Within HSE, Zr2I3Br in Pmn21 is found to have a calculated band gap of 0.79 eV.
Within r2SCAN+U, Na2Li4Co2O5 in Pmn21 is found to have a calculated band gap of 1.72 eV.
Within r2SCAN+rVV10, trigonal CrSBr in #164 is found to have a calculated band gap of 0.96 eV. Experiment gives CrSBr (FeOCl type, Pmmn) a band gap of 1.5 eV (electronic gap, approximate).
Within r²SCAN, cubic InTa3N6 in #206 is found to have a calculated band gap of 0.59 eV.
Within r²SCAN, monoclinic Y4InN5 in #10 is found to have a calculated band gap of 0.62 eV.
Within HSE, orthorhombic BiGaO3 in #36 is found to have a calculated band gap of 3.17 eV.
Within r2SCAN+rVV10, Pb5Ti6SnO18 in C2/m is found to have a calculated band gap of 2.01 eV.
trigonal CaBe2As2 in #164 was studied in HSE, where its calculated band gap equals 1.26 eV.
Within r²SCAN, orthorhombic Na2CoO3 in #36 is found to have a calculated band gap of 1.16 eV.
Within r2SCAN+U+rVV10, MgCr(CO3)2 in C2 is found to have a calculated band gap of 1.68 eV.
Within HSE, tetragonal ordered Mg0.5Cd0.5Se in #122 is found to have a calculated band gap of 2.51 eV.
Within r2SCAN+U+rVV10, triclinic Y2BiNiO6 in #1 is found to have a calculated band gap of 1.54 eV.